Calculated properties

At the r2SCAN+rVV10 level, single Pt adatom on a free-standing pristine 1H-MoSe2 monolayer (where it lands) (remark: this method missed its lab check) shows a perpendicular distance from the mid-plane of the sheet of 2.77 Å. According to PBE0-D3(BJ)//ωB97X-D3(BJ), the gas-phase dissociative ionization e⁻ + Zr(NEtMe)4 → Zr(NEtMe)3 + NEtMe⁺ (rearranged) + 2 e⁻ (remark: not checked against measurements) has a thermodynamic threshold energy at 0 K of 8.94 eV.